At the r²SCAN level, a neutral Au vacancy in A15 Zr3Au (Pm-3n) (32-atom cell) shows an avg. 1NN radial relaxation around the defect (+ outward, − inward) of 0.043 Å and a maximum host-atom displacement of 0.044 Å. At the r²SCAN level, a neutral missing boron atom in Zr2BTe (P6_3/mmc) (supercell of 32 atoms) shows an avg. 1NN radial relaxation around the defect (+ outward, − inward) of 0.076 Å and a maximum host-atom displacement of 0.088 Å. According to r²SCAN+D3(BJ), a neutral missing tellurium atom (2-fold site) in As2Te5 (C2/m) (supercell of 35 atoms) has an avg. 1NN radial relaxation around the defect (+ outward, − inward) of 0.117 Å and a maximum host-atom displacement of 0.377 Å. According to r²SCAN, a neutral missing germanium atom in CaPdRhGe2 (I-4m2) (supercell of 25 atoms) has an avg. 1NN radial relaxation around the defect (+ outward, − inward) of -0.004 Å and a maximum host-atom displacement of 0.107 Å.